Calculated properties

| Compound | Case | Method | Remark | Result |
|---|---|---|---|---|
| bilayer of HfSSe (S-Hf-Se from the bottom) in AbC BcA stacking | atomic planes listed from the bottom, A/B/C for anions and a/b/c for cations | r2SCAN+rVV10 | - | spacing of the atomic planes bounding the van der Waals gap 3.212 Å; interlayer shear frequency ω_S in the rigid-layer model 10.0 cm⁻¹; layer-breathing phonon frequency with the layers treated as rigid 27.4 cm⁻¹ |
| a bilayer of SnSSe (S-Sn-Se from the bottom) on HfSe2 in AbC AbC stacking | sites lettered from the bottom, anions in capitals, strained to a common lattice | r2SCAN+rVV10 | not checked against measurements | spacing of the atomic planes bounding the van der Waals gap 3.041 Å; dipole potential step (upper vacuum relative to lower vacuum) 229.3 mV; interlayer shear frequency ω_S in the rigid-layer model 16.4 cm⁻¹; layer-breathing phonon frequency with the layers treated as rigid 28.1 cm⁻¹; electron transfer from the bottom layer to the top layer 2.97 ×10¹² cm⁻² |
| a bilayer of ZrSSe (Se-Zr-S from the bottom) on SnSe2 in AbC AcB stacking | sites lettered from the bottom, anions in capitals, strained to a common lattice | rev-vdW-DF2 | not checked against measurements; sensitive to the choice of valence shells | spacing of the atomic planes bounding the van der Waals gap 3.091 Å |
| monolayer HfSSe on monolayer GaSe, Se-Hf-S from the bottom, in AbbA BaC stacking | site letters run upward, cations lowercase and anions uppercase, layers constrained to equal in-plane lattice constants | LDA | not checked against measurements | spacing of the atomic planes bounding the van der Waals gap 3.090 Å; dipole potential step (upper vacuum relative to lower vacuum) 37.4 mV; interlayer shear frequency ω_S in the rigid-layer model 11.4 cm⁻¹; layer-breathing phonon frequency with the layers treated as rigid 28.0 cm⁻¹ |
| a bilayer of α-In2Se3-type Ga2Te3 (fourfold side up) on α-In2Se3-type Ga2Te3 (fourfold side down) in AbBcA BcAaB stacking | sites lettered from the bottom, anions in capitals | r2SCAN+rVV10 | not checked against measurements; a layer's own planes slip at some shifts, so it may keep its form only by symmetry | spacing of the atomic planes bounding the van der Waals gap 3.296 Å; interlayer shear frequency ω_S in the rigid-layer model 12.5 cm⁻¹; layer-breathing phonon frequency with the layers treated as rigid 18.4 cm⁻¹ |
| bilayer of GaSe-type Ga2SeTe (Te-Ga-Ga-Se from the bottom) on ZrSe2 in AbC AccA stacking | site letters run upward, cations lowercase and anions uppercase, layers constrained to equal in-plane lattice constants | LDA | not checked against measurements; rough, as the gap is nearly or fully closed | spacing of the atomic planes bounding the van der Waals gap 3.032 Å; dipole potential step (upper vacuum relative to lower vacuum) 146.6 mV; interlayer shear frequency ω_S in the rigid-layer model 17.1 cm⁻¹; layer-breathing phonon frequency with the layers treated as rigid 32.2 cm⁻¹ |
| bilayer van der Waals heterostructure of CdCl2 on GaSe in the antiparallel AbbA BaC configuration | site letters run upward, cations lowercase and anions uppercase, layers constrained to equal in-plane lattice constants | LDA | not checked against measurements | spacing of the atomic planes bounding the van der Waals gap 3.018 Å; dipole potential step (upper vacuum relative to lower vacuum) 50.7 mV; interlayer shear frequency ω_S in the rigid-layer model 14.6 cm⁻¹; layer-breathing phonon frequency with the layers treated as rigid 29.2 cm⁻¹ |
| a bilayer of α-In2Se3-type Al2Te3 (fourfold side up) on α-In2Se3-type Al2Te3 (fourfold side down) in AbBcA BcAaB stacking | sites lettered from the bottom, anions in capitals | rev-vdW-DF2 | not checked against measurements; sensitive to the choice of valence shells | spacing of the atomic planes bounding the van der Waals gap 3.318 Å |
| monolayer MgCl2 on monolayer HfS2 in antiparallel AbC AcB stacking | site letters run upward, cations lowercase and anions uppercase, layers constrained to equal in-plane lattice constants | r2SCAN+rVV10 | not checked against measurements | spacing of the atomic planes bounding the van der Waals gap 3.106 Å; dipole potential step (upper vacuum relative to lower vacuum) 76.9 mV; interlayer shear frequency ω_S in the rigid-layer model 18.5 cm⁻¹; layer-breathing phonon frequency with the layers treated as rigid 38.0 cm⁻¹; electron transfer from the bottom layer to the top layer -1.96 ×10¹² cm⁻² |
| parallel bilayer of GaSe-type AlS on HfS2 in AbC AbbA stacking | site letters run upward, cations lowercase and anions uppercase, layers constrained to equal in-plane lattice constants | r2SCAN+rVV10 | not checked against measurements | spacing of the atomic planes bounding the van der Waals gap 3.108 Å; dipole potential step (upper vacuum relative to lower vacuum) 74.9 mV; interlayer shear frequency ω_S in the rigid-layer model 19.1 cm⁻¹; layer-breathing phonon frequency with the layers treated as rigid 36.7 cm⁻¹; electron transfer from the bottom layer to the top layer -1.77 ×10¹² cm⁻² |
| parallel bilayer of Sb2Te3 in AbCaB CaBcA stacking | atomic planes listed from the bottom, A/B/C for anions and a/b/c for cations | LDA | not checked against measurements | spacing of the atomic planes bounding the van der Waals gap 2.568 Å; interlayer shear frequency ω_S in the rigid-layer model 20.6 cm⁻¹; layer-breathing phonon frequency with the layers treated as rigid 26.5 cm⁻¹ |